Q: What does r2SCAN+rVV10 give for C26H28CoN4O12 in P-1?
A: The elastic tensor component C11 is 31.5 GPa, the elastic tensor component C12 is 26.8 GPa, the elastic tensor component C13 is 13.5 GPa, the elastic tensor component C22 is 34.3 GPa, the elastic tensor component C23 is 17.4 GPa and the elastic tensor component C33 is 43.6 GPa.

Task: estimate the r2SCAN meta-GGA result for Ni8ZrLaB2 in P6/mmm, #191.
Answer: elastic tensor component C11 284 GPa, elastic tensor component C12 117 GPa, elastic tensor component C13 119 GPa, elastic tensor component C33 308 GPa and elastic tensor component C44 76.2 GPa

Q: What does r2SCAN+U give for MoBi2SbO8 in Cmmm, #65?
A: The elastic tensor component C11 is 331 GPa, the elastic tensor component C12 is 27.7 GPa, the elastic tensor component C13 is 148 GPa, the elastic tensor component C22 is 284 GPa, the elastic tensor component C23 is 71.2 GPa and the elastic tensor component C33 is 319 GPa.

Q: What does r2SCAN meta-GGA give for IrGe4 in P3_121, #152?
A: The elastic tensor component C11 is 205 GPa, the elastic tensor component C12 is 85.7 GPa, the elastic tensor component C13 is 71.1 GPa, the elastic tensor component C33 is 241 GPa, the elastic tensor component C44 is 76.2 GPa and the elastic tensor component C14 is 10.0 GPa.